First-principles data

When the (11-20) facet of Cd2HgO3 [R-3m, no. 166] (3.4 Å thick) is calculated with r2SCAN+rVV10, the calculated minimum direct band gap is 1.552 eV.

When the (100) facet of LaNPRh [P4/nmm, no. 129] (3.9 Å thick) is calculated with HSE06, the calculated minimum direct band gap is 0.705 eV.

We ran HISS on the (001) facet of Ge2Sn [I41/amd, no. 141] (d_slab = 4.5 Å, hydrogen termination) and found that its calculated minimum direct band gap is 3.478 eV.

When a two-dimensional (2D) nanosheet of SeTe3W2 [P2/m, no. 10] (2-layer slab) is calculated with LDA, the calculated minimum direct band gap is 1.094 eV.

We ran rev-vdW-DF2 on the (010) facet of Ge6Se5Te [Cm, no. 8] (17.8 Å thick) and found that its calculated minimum direct band gap is 0.670 eV.

We ran HSE12s on Cd4HgS3Se2 [R3m, no. 160] and found that its calculated minimum direct band gap is 1.339 eV.

When the (11-20) facet of Br6CdSbTl [P312, no. 149] (14.3 Å thick) is calculated with HSE06, the calculated minimum direct band gap is 3.751 eV.

We ran HISS on the (100) facet of K2PtSb2 [Cmcm, no. 63] (10.3 Å thick) (remark: doubtful: the cells may differ in a second way, such as a distortion that only some of them made, so their differences needn't come from the stated change) and found that its calculated minimum direct band gap is 0.318 eV.

We ran HSE06 on the (100) facet of As4La5P [Immm, no. 71] (8.6 Å thick) and found that its calculated minimum direct band gap is 0.472 eV.

When the (010) facet of Cd2Hg2MgTe5 [Imm2, no. 44] (4.6 Å thick) is calculated with optB88-vdW, the calculated minimum direct band gap is 1.872 eV.

We ran HSE03 on a two-dimensional (2D) nanosheet of Cl2Lu2Pb [R-3m, no. 166] (1 monolayer) and found that its calculated minimum direct band gap is 0.964 eV.

We ran HISS on the (100) surface of Pb7S5Se2 [P-1] (8.2 Å film) and found that its calculated minimum direct band gap is 1.937 eV.